Computed values

a mean-field microkinetic model on RPBE//rev-vdW-DF2 (worse than guessing on published processes) run on thermally driven ALD of NiSi on nickel/silicon-terminated NiSi(111), dosing the diazadiene complex [Ni(iPr-dad)2] and then SiH₃Cl, doses: 10 Pa for 2 s then 100 Pa for 10 s, with 5 s purges, iPr-dad: 1,4-diisopropyl-1,4-diazabutadiene (remark: this model missed its lab check; growth from the precursor alone may be false; the model has no sink for the precursor's carbon, so any that stays limits growth; no growth of NiSi; that may be false, as this functional puts deposition too far uphill) finished: net growth per cycle (GPC) of Ni at 100 °C = 0.00 atoms/nm², net growth per cycle (GPC) of Si at 100 °C = 0.00 atoms/nm², net growth per cycle (GPC) of Ni at 200 °C = 0.00 atoms/nm², net growth per cycle (GPC) of Si at 200 °C = 0.00 atoms/nm², net growth per cycle (GPC) of Ni at 300 °C = 0.00 atoms/nm², net growth per cycle (GPC) of Si at 300 °C = 0.00 atoms/nm²